First-principles data

HfCo4B in P6/mmm / r²SCAN / average Bader charge of Hf 1.74 e / average Bader charge of Co -0.31 e / average Bader charge of B -0.48 e
LaCuAu2 in C2/c / r²SCAN / average Bader charge of La 1.61 e / average Bader charge of Cu -0.09 e / average Bader charge of Au -0.76 e
ScPdGa in Pnma / r²SCAN / average Bader charge of Sc 1.60 e / average Bader charge of Pd -1.38 e / average Bader charge of Ga -0.22 e
CaCu2Ga2 in I4/mmm / r²SCAN / average Bader charge of Ca 1.42 e / average Bader charge of Cu -0.41 e / average Bader charge of Ga -0.30 e
MgHfCo2 in P4/mmm / r²SCAN / average Bader charge of Mg 1.57 e / average Bader charge of Hf 1.23 e / average Bader charge of Co -1.40 e
Au(SeO3)Br in P-1 / r2SCAN+rVV10 / average Bader charge of Au 1.09 e / average Bader charge of Se 2.08 e / average Bader charge of Br -0.27 e / average Bader charge of O -0.97 e
Mn2Pd5Pt2 in P-1 / r²SCAN / average Bader charge of Mn 0.97 e / average Bader charge of Pd -0.15 e / average Bader charge of Pt -0.61 e
SnGe2Te3 in Immm / r2SCAN+rVV10 / average Bader charge of Sn 0.69 e / average Bader charge of Ge 0.44 e / average Bader charge of Te -0.52 e
Ti6ZnTe2 in P-62m / r²SCAN / average Bader charge of Ti 0.92 e / average Bader charge of Zn -1.94 e / average Bader charge of Te -1.79 e
La2MgPtO6 in P2_1/c / r²SCAN / average Bader charge of La 2.16 e / average Bader charge of Mg 1.76 e / average Bader charge of Pt 1.55 e / average Bader charge of O -1.27 e
Pb2MgUO6 in P2_1/c / r²SCAN / average Bader charge of Pb 1.40 e / average Bader charge of Mg 1.77 e / average Bader charge of U 2.92 e / average Bader charge of O -1.25 e
Mg5Ag in Cm / r²SCAN / average Bader charge of Ag -3.25 e
Ni6Rh5Cu in Cmmm / r²SCAN / average Bader charge of Ni 0.16 e / average Bader charge of Rh -0.22 e / average Bader charge of Cu 0.10 e
YAuGa5 in P4/mmm / r²SCAN / average Bader charge of Y 1.54 e / average Bader charge of Au -1.18 e / average Bader charge of Ga -0.07 e
La2Ir3AuSb4 in P-4m2 / r²SCAN / average Bader charge of La 1.62 e / average Bader charge of Ir -1.21 e / average Bader charge of Au -0.73 e / average Bader charge of Sb 0.28 e
A15 V3Pt in Pm-3n / r²SCAN / average Bader charge of V 0.77 e / average Bader charge of Pt -2.31 e
IrHCl6 in C2/m / r2SCAN+rVV10 / average Bader charge of Ir 1.35 e / average Bader charge of H 0.42 e / average Bader charge of Cl -0.30 e
ordered Ca5Ge2.25Si0.75O11 in P1 / r²SCAN / average Bader charge of Ca 1.62 e / average Bader charge of Ge 2.39 e / average Bader charge of Si 3.30 e / average Bader charge of O -1.45 e
BaGaSn in P3m1 / r²SCAN / average Bader charge of Ba 1.23 e / average Bader charge of Ga -0.50 e / average Bader charge of Sn -0.73 e
BaAg3Sb2 in P-3m1 / r2SCAN+rVV10 / average Bader charge of Ba 1.25 e / average Bader charge of Ag -0.04 e / average Bader charge of Sb -0.56 e
Ba2InAlTe5 in Cmc2_1 / r2SCAN+rVV10 / average Bader charge of Ba 1.40 e / average Bader charge of In 0.91 e / average Bader charge of Al 1.97 e / average Bader charge of Te -1.14 e
CaAu7Zn5 in Imm2 / r²SCAN / average Bader charge of Ca 1.47 e / average Bader charge of Au -0.54 e / average Bader charge of Zn 0.47 e
Sc4BBr6 in Pbam / r2SCAN+rVV10 / average Bader charge of Sc 1.68 e / average Bader charge of B -2.39 e / average Bader charge of Br -0.72 e
CoSi3P3 in P2_1 / r²SCAN / average Bader charge of Co -0.26 e / average Bader charge of Si 1.46 e / average Bader charge of P -1.37 e